the aqueous oxidation of the Si-Si bond of SiH2(OH)-Si(SiH3)(GeH3)2 (a cluster model of SiGe) by H2O2 (3 further explicit waters, etchant at 1 mol/L, multistep oxidation) was studied in ωB97M-V/C-PCM//B3LYP-D4 (remark: this method missed its lab check; in ωB97M-V/SMD it lies below a neighboring minimum, so is no barrier from that side), where its free energy of TS1 with respect to the isolated reactants at 25 °C (Si–O formation with 2 H transfers) equals 90.5 kJ/mol and its ΔG‡ of TS2 (2 H transfers) measured from the separated reactants at 25 °C equals 89.3 kJ/mol.
Within PBE0-D3(BJ)/SMD//B3LYP-D4, the aqueous cleavage of the Si-Si bond of Si(SiH3)2F-SiH3 (a cluster model of silicon) by OH⁻ (3 further explicit waters, etchant at 1 mol/L, associative path) (remark: this method missed its lab check; in ωB97M-V/SMD it lies below a neighboring minimum, so is no barrier from that side) is found to have a Gibbs free energy of the first transition state (Si-O bond formation and H transfer) relative to the separated reactants at 25 °C of 21.3 kJ/mol.